Q: What does RPBE give for a substitutional Mn dopant in Ir (Fm-3m, no. 225)?
A: The on-site magnetic moment of the Mn point defect, component along the net moment of the supercell is 2.90 μ_B.

Q: What does r2SCAN meta-GGA give for an O atom (bonded to 2 Ga and 1 Zn; 2.87 Å from the defect) at an O vacancy holding one H (charge -1; as H on metal; the missing O was bonded to 2 In and 1 Ga; nearest metals Ga at 1.6 Å, In at 2.3 Å, Ga at 3.3 Å, In at 3.6 Å and In at 3.7 Å) in amorphous InGaZnO4 with a low mass density of 4.75 g cm⁻³ (remark: such values missed their lab check; a learned potential made the glass; metals trap two of the electrons, and in HSE06 such forms are almost never as stable as charge +1)?
A: The C_Q (e²qQ/h) of ¹⁷O is 5.30 MHz and the EFG asymmetry parameter η is 0.58.

Q: What does GGA-PBEsol give for w-ZnO ((0001) film, -1% biaxial strain, lowest-barrier unconstrained switching path found, 48 f.u.) (remark: not checked against measurements)?
A: The polarization switching barrier is 65.9 meV per formula unit.

Q: What does optB88-vdW//rev-vdW-DF2 give for the reaction CH3C(O)CHCHCHCH* + O* → CH3C(O)CHCHCHC* + OH* on the Rh(211) surface (remark: not checked against measurements)?
A: The surface reaction energy ΔE, each adsorbate in its own cell is -0.69 eV.